DFT results

* V4SnSiC2 (P-6m2): r2SCAN meta-GGA occupation n_3d per V atom 3.9, occupied V 3d band centre relative to E_F -2.69 eV, occupation n_5s per Sn atom 1.4, occupied Sn 5s band centre relative to E_F -8.21 eV, occupation n_5p per Sn atom 2.8, occupation n_3p per Si atom 2.9
* orthorhombic Pd3As2 (Ibam, orthorhombic): r2SCAN meta-GGA occupation n_4d per Pd atom 9.2, occupied Pd 4d band centre relative to E_F -3.37 eV, occupation n_4s per As atom 1.7, occupied As 4s band centre relative to E_F -11.25 eV, occupation n_4p per As atom 3.4, occupied As 4p band centre relative to E_F -4.05 eV
* trigonal Ba3Mg2PuO9 (P-3m1, trigonal): r2SCAN meta-GGA occupation n_5p per Ba atom 5.9, occupied Ba 5p band centre relative to E_F -11.04 eV, occupation n_6d per Pu atom 1.8, occupied Pu 6d band centre relative to E_F -4.20 eV, occupation n_5f per Pu atom 4.8, occupied Pu 5f band centre relative to E_F -2.76 eV
* LaPt2SnSb (P4/nmm): r2SCAN meta-GGA occupation n_5s per Sn atom 1.4, occupied Sn 5s band centre relative to E_F -8.02 eV, occupation n_5p per Sn atom 2.7, occupied Sn 5p band centre relative to E_F -3.61 eV, occupation n_5s per Sb atom 1.5, occupied Sb 5s band centre relative to E_F -10.39 eV
* MgCu2-type BaPt2: r2SCAN meta-GGA occupation n_5p per Ba atom 5.9, occupied Ba 5p band centre relative to E_F -13.72 eV, occupation n_5d per Pt atom 9.2, occupied Pt 5d band centre relative to E_F -3.10 eV
* Tl2GeAs2Te6 (P-3): r2SCAN+rVV10 occupation n_4p per Ge atom 2.4, occupied Ge 4p band centre relative to E_F -4.85 eV, occupation n_4s per As atom 1.8, occupied As 4s band centre relative to E_F -11.08 eV, occupation n_4p per As atom 3.1, occupied As 4p band centre relative to E_F -3.80 eV
* monoclinic Cs2Cd2Te2Se (C2/m, monoclinic): r2SCAN+rVV10 occupation n_5p per Cs atom 6.0, cesium 5p band centre (filled states only, valence band top at zero) -8.26 eV, occupation n_4d per Cd atom 10, cadmium 4d band centre (filled states only, valence band top at zero) -8.26 eV, occupation n_5s per Te atom 1.9, tellurium 5s band centre (filled states only, valence band top at zero) -10.42 eV
* triclinic Tl3SbS4 (P-1, triclinic): r2SCAN+rVV10 occupation n_6s per Tl atom 1.9, thallium 6s band centre (filled states only, valence band top at zero) -4.04 eV, occupation n_6p per Tl atom 1.0, occupation n_5s per Sb atom 1.3, antimony 5s band centre (filled states only, valence band top at zero) -10.64 eV, occupation n_5p per Sb atom 2.5
* monoclinic TaP4 (C2/c, monoclinic): r2SCAN meta-GGA occupation n_5d per Ta atom 4.3, occupied Ta 5d band centre relative to E_F -2.53 eV, occupation n_3p per P atom 3.4, occupied P 3p band centre relative to E_F -4.71 eV
* monoclinic Rb2Pr2USe6 (C2/m, monoclinic): r2SCAN+rVV10 occupation n_4p per Se atom 4.7, selenium 4p band centre (filled states only, valence band top at zero) -2.14 eV
* Ac2Be2SiO7 (P-421m): r2SCAN meta-GGA occupation n_2p per O atom 4.9, oxygen 2p band centre (filled states only, valence band top at zero) -2.49 eV
* tetragonal Sc3RhGa12 (P4/mmm, tetragonal): r2SCAN meta-GGA occupation n_3d per Sc atom 2.1, occupied Sc 3d band centre relative to E_F -2.35 eV, occupation n_4d per Rh atom 8.4, occupied Rh 4d band centre relative to E_F -2.84 eV, occupation n_4s per Ga atom 1.1, occupied Ga 4s band centre relative to E_F -6.59 eV
* BaH6F8 (P-62c): r2SCAN meta-GGA occupation n_5p per Ba atom 6.0, barium 5p band centre (filled states only, valence band top at zero) -7.88 eV, occupation n_1s per H atom 0.3, hydrogen 1s band centre (filled states only, valence band top at zero) -4.86 eV, occupation n_2p per F atom 5.7, fluorine 2p band centre (filled states only, valence band top at zero) -1.33 eV
* Ba6Rh5O15 (R32): r2SCAN meta-GGA occupation n_5p per Ba atom 5.9, barium 5p band centre (filled states only, valence band top at zero) -11.91 eV, occupation n_4d per Rh atom 7.1, rhodium 4d band centre (filled states only, valence band top at zero) -3.33 eV, occupation n_2p per O atom 5.0, oxygen 2p band centre (filled states only, valence band top at zero) -3.52 eV
* orthorhombic Ca3Ni3Ga (Cmcm, orthorhombic): r2SCAN meta-GGA occupation n_3d per Ni atom 9.0, occupied Ni 3d band centre relative to E_F -1.66 eV, occupation n_4s per Ga atom 1.5, occupied Ga 4s band centre relative to E_F -6.63 eV, occupation n_4p per Ga atom 2.9, occupied Ga 4p band centre relative to E_F -2.61 eV
* rhombohedral Y8As3NSe4 (R-3m, rhombohedral): r2SCAN meta-GGA occupation n_4d per Y atom 1.9, occupied Y 4d band centre relative to E_F -3.40 eV, occupation n_4s per As atom 1.5, occupied As 4s band centre relative to E_F -11.49 eV, occupation n_4p per As atom 3.9, occupied As 4p band centre relative to E_F -3.35 eV